formula & system & method & remark & energy barrier for migration along [$\bar{1}$01] of the pair formed by Cu on an Al site and an Al vacancy [eV] & energy barrier for migration along [1$\bar{2}$1] of the pair formed by Cu on an Al site and an Al vacancy [eV] \\
\hline
Cu diffusion along the coherent interface of Al(111) with Ti-terminated TiN(111) & 1:1 lattice match, 0° rotation, strains of -5.6% and -5.6% in TiN & r2SCAN & this method missed its lab check; an idealized interface & 0.55 & 0.55 \\